First-principles data

cubic La$_2$CdO$_4$ (Fd$\bar{3}$m)
functional: DFT-HSE06
theoretical band gap: 3.41 eV

monoclinic Sn$_8$Si(SCN)$_7$NSF$_8$ (Cm)
functional: HSE06+D3
theoretical band gap: 2.50 eV

monoclinic CsNi(SCN)$_3$ (P2$_1$/c)
functional: DFT-HSE06
theoretical band gap: 3.40 eV

tetragonal Al$_2$GeTe (I$\bar{4}$2d)
functional: DFT-HSE06
theoretical band gap: 1.61 eV